Computed values

We ran ωB97M-V//ωB97X-D3(BJ) on gaseous B(CO) (name: carbonylboron) and found that its ΔE_elec (doublet − quartet) is 0.33 eV.
When gaseous CoBr(CO)2⁺ (quartet, cation of: bromodicarbonylcobalt) is calculated with PBE0-D3(BJ)//ωB97X-D3(BJ), the ΔE_elec (doublet − quartet) is 0.38 eV.
We ran ωB97M-V//ωB97X-D3(BJ) on gaseous MoF2Cl2⁻ (quartet, anion of: dichlorodifluoromolybdenum) (remark: the doublet is spin-contaminated, so the true gap may differ much) and found that its ΔE_elec (doublet − quartet) is 0.49 eV.
We ran B2GP-PLYP-D3(BJ)//ωB97X-D3(BJ) on gaseous TaH3⁻ (quartet, anion of: tantalum trihydride) (remark: the doublet is spin-contaminated, so the true gap may differ much) and found that its ΔE_elec (doublet − quartet) is 0.38 eV.
When gaseous IrCl(OH) (name: chloro(hydroxo)iridium) is calculated with r²SCAN-D4//ωB97X-D3(BJ) (remark: the doublet is spin-contaminated, so the true gap may differ much), the ΔE_elec (doublet − quartet) is 0.21 eV.
We ran ωB97M-V//ωB97X-D3(BJ) on gaseous ReS2 (name: rhenium disulfide) (remark: the doublet is spin-contaminated, so the true gap may differ much) and found that its ΔE_elec (doublet − quartet) is 0.33 eV.
When gaseous TaEt⁺ (quartet, rearranged, cation of: ethyltantalum) is calculated with B2GP-PLYP-D3(BJ)//ωB97X-D3(BJ) (remark: the doublet is spin-contaminated, so the true gap may differ much), the ΔE_elec (doublet − quartet) is 0.28 eV.
When gaseous PdCl2⁺ (quartet, cation of: palladium dichloride) is calculated with r²SCAN-D4//ωB97X-D3(BJ) (remark: the doublet is spin-contaminated, so the true gap may differ much), the ΔE_elec (doublet − quartet) is 0.34 eV.
We ran B2GP-PLYP-D3(BJ)//ωB97X-D3(BJ) on gaseous CoCl(CO)3⁺ (quartet, cation of: tricarbonylchlorocobalt) (remark: a ground state's spin is unsure) and found that its ΔE_elec (doublet − quartet) is 0.02 eV.
When gaseous Nb(NtBu) (name: (tert-butylimido)niobium) is calculated with ωB97M-V//ωB97X-D3(BJ) (remark: the doublet is spin-contaminated, so the true gap may differ much), the ΔE_elec (doublet − quartet) is 0.20 eV.
We ran B2GP-PLYP-D3(BJ)//ωB97X-D3(BJ) on gaseous TaH2Cl⁻ (quartet, anion of: chlorodihydridotantalum) (remark: a ground state's spin is unsure) and found that its ΔE_elec (doublet − quartet) is 0.11 eV.
When gaseous ReI4 (name: rhenium tetraiodide) is calculated with ωB97M-V//ωB97X-D3(BJ), the ΔE_elec (doublet − quartet) is 0.18 eV.
We ran ωB97M-V//ωB97X-D3(BJ) on gaseous MoH4⁻ (quartet, anion of: molybdenum tetrahydride) and found that its ΔE_elec (doublet − quartet) is 0.31 eV.
When gaseous NBr⁻ (quartet, in loosely held pieces, anion of: nitrogen monobromide) is calculated with PBE0-D3(BJ)//ωB97X-D3(BJ), the ΔE_elec (doublet − quartet) is 0.27 eV.
When gaseous Rh(NH2)⁺ (quartet, cation of: amidorhodium) is calculated with ωB97M-V//ωB97X-D3(BJ) (remark: the doublet is spin-contaminated, so the true gap may differ much), the ΔE_elec (doublet − quartet) is 0.24 eV.
We ran ωB97M-V//ωB97X-D3(BJ) on gaseous Re(OH)3⁺ (quartet, cation of: trihydroxorhenium) (remark: a ground state's spin is unsure) and found that its ΔE_elec (doublet − quartet) is 0.11 eV.
When gaseous MoF2⁺ (quartet, cation of: molybdenum difluoride) is calculated with PBE0-D3(BJ)//ωB97X-D3(BJ), the ΔE_elec (doublet − quartet) is 0.42 eV.
When gaseous WOI (name: iodooxotungsten) is calculated with B2GP-PLYP-D3(BJ)//ωB97X-D3(BJ) (remark: the doublet is spin-contaminated, so the true gap may differ much), the ΔE_elec (doublet − quartet) is 0.49 eV.
We ran PBE0-D3(BJ)//ωB97X-D3(BJ) on gaseous TaHCl (name: chlorohydridotantalum) (remark: the doublet is spin-contaminated, so the true gap may differ much; a ground state's spin is unsure) and found that its ΔE_elec (doublet − quartet) is 0.27 eV.
We ran ωB97M-V//ωB97X-D3(BJ) on gaseous Co(MeCp)⁻ (quartet, anion of: (methylcyclopentadienyl)cobalt) (remark: the doublet is spin-contaminated, so the true gap may differ much) and found that its ΔE_elec (doublet − quartet) is 0.15 eV.
We ran ωB97M-V//ωB97X-D3(BJ) on gaseous RhF6 (name: rhodium hexafluoride) (remark: the doublet is spin-contaminated, so the true gap may differ much) and found that its ΔE_elec (doublet − quartet) is 0.48 eV.
When gaseous WF(OH)⁻ (quartet, anion of: fluoro(hydroxo)tungsten) is calculated with PBE0-D3(BJ)//ωB97X-D3(BJ) (remark: the doublet is spin-contaminated, so the true gap may differ much), the ΔE_elec (doublet − quartet) is 0.32 eV.
When gaseous MoO2⁻ (quartet, anion of: molybdenum dioxide) is calculated with ωB97M-V//ωB97X-D3(BJ) (remark: the doublet is spin-contaminated, so the true gap may differ much), the ΔE_elec (doublet − quartet) is 0.41 eV.
We ran ωB97M-V//ωB97X-D3(BJ) on gaseous RuI(CO) (name: carbonyliodoruthenium) (remark: a ground state's spin is unsure) and found that its ΔE_elec (doublet − quartet) is 0.04 eV.